DFT results

Formula  System  Functional  Energy relative to the unstrained structure [meV per atom]  Mean in-plane 2D stress (positive = tensile) [N/m]
ordered Mo₀.₂₅W₀.₇₅S₀.₅Se₁.₅  freestanding sheet, biaxial strain ε∥ = +1.5%  DFT (PBE)  6.007  2.075